DFT results

Formula, Space group, System, Theory, Remark, Result
PdAu3In, Cmcm, -, r²SCAN, -, lattice constant a 4.104 angstrom; unit cell dimension b 21.59 angstrom; length of lattice vector c 3.950 angstrom; calculated density 15.41 g cm⁻³; mean nearest-neighbor separation 2.849 angstrom; separation of the closest pair of atoms 2.848 angstrom
ZrMo2N3, P63/mcm, "neutral Mo vacancy, 36-atom cell", r²SCAN, -, DOS near EF (about ±0.4 eV) 0.383 states/eV per atom
(100)-oriented ScGeTe surface, #129, 9.6 Å thick film, r²SCAN, -, mean nearest-neighbor separation 2.803 angstrom; slab thickness between the outermost nuclei 8.349 angstrom; separation of the closest pair of atoms 2.530 angstrom
Ga2Te5, I4/m, "Cr substituting for Ga, 1 in 8", HSE, -, calculated HOMO-LUMO energy gap ΔEHL 0.836 eV; total magnetization of the cell 3 Bohr magnetons; max. atomic spin moment ms 3.519 Bohr magnetons
CdCu2GeS3Te, #8, "Mn(Cu) center, 1/8 substitution", GGA-PBEsol, -, substitution energy E_sub 0.56 eV
ordered LiSrAs0.5P0.5, #26, -, WC, -, atomic volume 22.0 Å³/atom
D022 tantalum trialuminide, #139, "Nb(Al) center (site 1 of 2), 1/27 substitution", r²SCAN, -, DOS near EF (about ±0.4 eV) 0.241 states/eV per atom
Ba2In7Al, P-4m2, "neutral H interstitial, 40-atom cell, from the pure elements", SevenNet-0 (machine-learned potential), -, defect formation enthalpy ΔHf 0.03 eV
Ni5Pt6Co, #123, "Pt(Ni)[0] center (site 2 of 3), supercell size: 48 atoms, reference: pure elements", SevenNet-l3i5 (machine-learned potential), -, defect formation enthalpy ΔHf 0.48 eV
Zn3Cd3S4Se2, P1, -, r²SCAN, -, calculated energy band gap 1.59 eV
Al2Cu3Co2, #12, -, r²SCAN, -, atomic volume 11.6 Å³/atom
GaIr3La2, #166, "Pd(Ir) center, 1/12 substitution", HSE, -, substitution energy E_sub -0.26 eV
Fe4Pt5Ni, P4/mmm, "Zn substituting for Fe (site 2 of 2), 25% Zn", GGA-PBEsol, -, DOS near EF (about ±0.4 eV) 0.875 states/eV per atom; spin polarization near the Fermi level -28.47 %; total magnetization of the cell 10.73 Bohr magnetons; max. atomic spin moment ms 2.939 Bohr magnetons
ordered Mg0.2Cd0.4Hg0.4S, #44, -, r²SCAN, -, calculated energy band gap 0.97 eV
BiMoTi4, #12, -, GGA-PBEsol, -, formation energy per atom -0.14 eV atom⁻¹
(100)-oriented ThCr2Si2-type Co2SrSi2 surface, -, 3.9 Å thick film, r²SCAN, -, DOS near EF (about ±0.2 eV) 1.068 states/eV per atom
(10-10)-oriented In6Pd2Rh surface, #164, 7.8 Å thick film, WC, doubtful: it includes the strain energy of another functional's geometry, specific surface energy 1.10 J/m2
V2MgO2F8, #12, "sheet, 2-layer", HSE06+D3(BJ), -, conduction band minimum below the vacuum level 5.70 eV
Nb5Ti5Si6, #8, "V(Si)[0] center (site 2 of 4), supercell of 48 atoms", HSE, -, DOS near EF (about ±0.4 eV) 0.537 states/eV per atom
(010)-oriented Zn6Ag5Au surface, #65, 19.7 Å thick film, r2SCAN+D3(BJ), -, DOS near EF (about ±0.2 eV) 0.257 states/eV per atom
RuFeIrSi, F-43m, "Au substituting for Ru, 12.5% Au", r²SCAN, -, DOS near EF (about ±0.4 eV) 0.616 states/eV per atom; spin polarization near the Fermi level -45.55 %; total magnetization of the cell 34.47 Bohr magnetons; max. atomic spin moment ms 3.207 Bohr magnetons
(110)-oriented CuRh surface, #141, 11.7 Å thick film, GGA-PBEsol, -, electron work function 4.75 eV
MoRhPt, I4mm, -, HSE, -, DOS near EF (about ±0.4 eV) 0.611 states/eV per atom
(010)-oriented ordered Cd0.8Zn0.2Se0.2Te0.8 surface, #8, 4.5 Å thick film, GGA-PBEsol, -, specific surface energy 0.24 J/m2